Computed values

optB88-vdW run on Lu4S (R-3m), constrained to the Sc4S lattice finished: density of electronic states g(E) within roughly 0.2 eV on either side of the Fermi level = 0.907 states/eV per atom